Computed values

Q: What does ωB97X-D3(BJ) give for the transition state of the gas-phase ligand exchange IrF6 + Al(CH3)2Cl → IrClF5 + Al(CH3)2F (quartet path)?
A: The imaginary frequency magnitude is 150 cm⁻¹, the overall charge on the first reactant's atoms by Hirshfeld (stockholder) partitioning is -0.43 e and the net spin population (α − β) on the first reactant moiety is 2.01.